DFT results

Ni2Al5 [C2/c, monoclinic] / r2SCAN meta-GGA / Ni 3d contribution to N(E_F) in states per eV per Ni atom: 0.24 / Al 3p contribution to N(E_F) in states per eV per Al atom: 0.19
La4Pd2Au5 [P2/m, monoclinic] / r2SCAN meta-GGA / EFG V_zz (Pd): 14.3 ×10²¹ V/m² / electric field gradient asymmetry η at the palladium nucleus: 0.81 / absolute value of eQV_zz/h at the palladium nucleus: 229 MHz / maximum palladium nuclear quadrupole resonance (NQR) frequency: 62.5 MHz
Ca3AgGa2 [P4/mmm, tetragonal] / r2SCAN meta-GGA / real part ε_1 of the complex permittivity for 633 nm light: -10 / ε_2 at 633 nm: 8.6
PbFe3(CO3)4 [C2, monoclinic] / r2SCAN+U / CBM effective mass: 4.90 m_e
Na4CuPu3S8 [R-3m] / r2SCAN meta-GGA / (ρλ)_max (worst transport axis): 197 ×10⁻¹⁶ Ω m² / current spin polarization: 100 %
RbK3I4 [P2/c] / r2SCAN+rVV10 / hull distance: 2 meV atom⁻¹ / crystal binding energy relative to isolated atoms: 2.87 eV per atom / ρ: 3.32 g/cm³ / formation energy per atom including spin-orbit coupling: -1.682 eV per atom
La3RuTe2 [I4/mmm, tetragonal] / r2SCAN+rVV10 / imaginary part of the dielectric constant due to interband transitions at 0.5 eV: 8.6 / imaginary part of the dielectric constant due to interband transitions at 0.75 eV: 14 / imaginary part of the dielectric constant due to interband transitions at 1 eV: 6.2 / imaginary part of the dielectric constant due to interband transitions at 1.25 eV: 4.4 / imaginary part of the dielectric constant due to interband transitions at 1.5 eV: 3.8 / imaginary part of the dielectric constant due to interband transitions at 2 eV: 4.4
RaLaZnAmO5 [Fmmm, orthorhombic] / r2SCAN meta-GGA / opposite-spin valence band edge below the VBM: 1.41 eV / opposite-spin conduction band edge above the CBM: 2.05 eV
Mo12P7 [P-6] / r2SCAN meta-GGA / mean atoms-in-molecules (AIM) charge on Mo: 0.60 e / mean atoms-in-molecules (AIM) charge on P: -1.04 e
La2Pd6Au [P-3m1, trigonal] / r2SCAN meta-GGA / absorption cross section per unit volume of a small sphere in water from 400 to 700 nm: 15 μm²/μm³ / absorption cross section per unit volume of a small sphere in water from 700 to 1350 nm: 4.2 μm²/μm³
Ti2PdZn8 [C2/m] / r2SCAN meta-GGA / Ti 3d contribution to N(E_F) in states per eV per Ti atom: 1.08 / Pd 4d contribution to N(E_F) in states per eV per Pd atom: 0.16 / Zn 3d contribution to N(E_F) in states per eV per Zn atom: 0.009
CaGa2Te4 [Cccm, orthorhombic] / r2SCAN+rVV10 / hull distance: 22 meV atom⁻¹ / crystal binding energy relative to isolated atoms: 3.42 eV per atom / ρ: 5.26 g/cm³ / formation energy per atom including spin-orbit coupling: -0.795 eV per atom
Sr3Si5 [Cmcm, orthorhombic] / r2SCAN meta-GGA / Drude plasma energy ħΩ_p: 2.43 eV / r.m.s. Fermi speed: 3.73 ×10⁵ m/s / product of electrical resistivity ρ and carrier mean free path λ: 32.8 ×10⁻¹⁶ Ω m² / minimum plasma energy ħω_p: 2.25 eV / ω_p,max: 2.66 eV / ρ × λ (best axis): 28.6 ×10⁻¹⁶ Ω m²
NbFe6Al6 [Immm, orthorhombic] / r2SCAN meta-GGA / net magnetization: 0.9 μB/atom
VMo2 [C2/m] / r2SCAN meta-GGA / density of states at the Fermi level: 0.54 per eV per atom
C16H12Cl2O2S [P-1, triclinic] / HSE06 hybrid DFT / computed band gap: 3.5 eV
LiAuIn2Se4 [I-42m, tetragonal] / r2SCAN+rVV10 / energy separation between the two highest valence bands: 0.00 eV
La2Rh3IrGa4 [P-4m2] / r2SCAN meta-GGA / color coordinate L*: 78 / a*: 0.00 / yellowness (b*): 5 / CIELAB chroma C*: 5
C2H3KS3 [P21/c, monoclinic] / r2SCAN + spin-orbit coupling / VB spin splitting: 0.00 meV / spin-splitting coefficient α_VB: 0.00 eV Å / spin-orbit-induced spin splitting in the conduction band: 0.00 meV / conduction-band spin-splitting coefficient α: 0.00 eV Å
Nb2PdS6 [C2/m, monoclinic] / r2SCAN+rVV10 / second-order elastic constant C11: 41.8 GPa / second-order elastic constant C12: 14.0 GPa / second-order elastic constant C13: 21.2 GPa / second-order elastic constant C22: 180 GPa / second-order elastic constant C23: 29.5 GPa / second-order elastic constant C33: 175 GPa
Cm2Rh3Cu [R-3m, rhombohedral] / r2SCAN meta-GGA / computed band gap: 0.0 eV
TmIr2 [Fd-3m] / r2SCAN meta-GGA (remark: metallic, and in good metals electrons carry most of the heat) / B/G: 2.31 / longitudinal acoustic velocity: 4.48 km s⁻¹ / S-wave velocity V_S: 2.35 km s⁻¹ / mean acoustic wave velocity: 2.63 km s⁻¹ / θ_D: 302 K / minimum lattice thermal conductivity: 0.76 W/(m K)
Nb3TeI3Cl4 [P3m1, trigonal] / r2SCAN+rVV10 / ab-plane effective electron mass: 3.7 m_e / m_e* along c: 1.3 m_e
NiPtBi4 [P2/m, monoclinic] / r2SCAN+rVV10 / mean atoms-in-molecules (AIM) charge on Ni: -0.37 e / mean atoms-in-molecules (AIM) charge on Pt: -0.91 e / mean atoms-in-molecules (AIM) charge on Bi: 0.32 e